- Rh(111) surface step HCOOH(a) → COOH(a) + H(a) (1.9 MeCp/nm² preadsorbed), 1.57 nm² cell: harmonic transition-state theory on RPBE//rev-vdW-DF2 (remark: the reactant is unbound in this method, so this means little) log10(k1/s⁻¹), forward step, T = 200 °C 8.7, log10(k1/s⁻¹), forward step, T = 300 °C 9.4, log10(k1/s⁻¹), forward step, T = 400 °C 9.9